Simulation summary

According to CHGNet 0.3.0 (machine-learned potential), LiMg [P-6m2] (+1.5% biaxial strain in the (10-10) plane) has a lowest optical phonon at the zone centre (negative if imaginary) of 104.8 cm⁻¹.
According to PET-OMAD-S (machine-learned potential), ordered Ta0.4Nb0.6P [#166] has a lowest optical phonon at the zone centre (negative if imaginary) of -52.85 cm⁻¹.
According to PET-OMat-S (machine-learned potential), TaSi4C5 [#160] has a lowest optical phonon at the zone centre (negative if imaginary) of 78.41 cm⁻¹.
At the DFT (PBE) level, magnesium germanium phosphide [#33] shows a lowest optical phonon at the zone centre (negative if imaginary) of 76.60 cm⁻¹, a mean electronic relative permittivity of 9.399 and a long-wavelength refractive index (mean over directions) of 3.066.
At the MACE-MPA-0 (machine-learned potential) level, MoTi2CN2 [#164] shows a lowest optical phonon at the zone centre (negative if imaginary) of -179.9 cm⁻¹.
At the DFT-LDA level, Zn3S2Te [#156] shows a lowest optical phonon at the zone centre (negative if imaginary) of 40.29 cm⁻¹.
According to DFT (PBE), LaB2 [#191] has a lowest optical phonon at the zone centre (negative if imaginary) of 275.2 cm⁻¹.
According to SevenNet-0 (machine-learned potential), NiCo2RuSi8 [#160] has a lowest optical phonon at the zone centre (negative if imaginary) of 41.12 cm⁻¹.